DFT results

LDA predicts that C13H12N2O2 (No. 2) (+0.8% biaxial strain in the (001) plane) has a conduction-band effective mass of 7.73 mₑ.

TASK gives Ba4YSbSe8 (No. 65) (remark: doubtful: the gap is so narrow that the bands may be inverted) a conduction-band effective mass of 0.33 mₑ.

WC predicts that BaAg2 (No. 191) has an average DOS within approximately ±0.2 eV of the Fermi level of 0.415 states/eV per atom and an average Fermi velocity of 5.664 10⁵ m/s.

LDA predicts that CSe2 (P42/mnm) (at 2 GPa) has a cell volume per atom of 23.1 Å³ per atom.

SevenNet-l3i5 (machine-learned potential) gives HfCoSi (No. 166) a cell volume per atom of 16.3 Å³ per atom.

GGA-PBEsol gives Zr3GaN (No. 63) (+2% uniaxial strain along [001]) a cell volume per atom of 16.9 Å³ per atom.

mBEEF gives Mg7Se6Te (No. 160) a conduction-band effective mass of 0.24 mₑ.

GGA-PBEsol predicts that ordered Na0.5Li0.5NbS2 (No. 164) (remark: without LO-TO splitting) has a top zone-centre optical mode of 435 cm-1.